First-principles data

r2SCAN predicts that TiV2Tc2 (I4/mmm) has a density of 8.21 g/cc, a decomposition energy (negative if stable) of -35 meV/atom, a cohesion energy of 5.78 eV atom⁻¹ and a Fermi-level density of states of 0.45 per eV per atom.

r²SCAN+rVV10 gives GeSiS3 (P21/c) a density of 2.82 g/cc, a decomposition energy (negative if stable) of 26 meV/atom and a cohesion energy of 4.17 eV atom⁻¹.

r²SCANh gives In₈Cu₁₆PbB₇HSe₃₁ (P1) a density of 5.84 g/cc and a decomposition energy (negative if stable) of 59 meV/atom.

r²SCAN+rVV10 gives Bi10Se3 (R-3m) a cell volume per atom of 32.8 Å3/atom.